1. monoclinic Cs3AlTe3 [No. 14], (010) face, top layer Cs, then Te: r²SCAN+rVV10 Δz of surface Cs (positive away from the slab center) -0.13 Å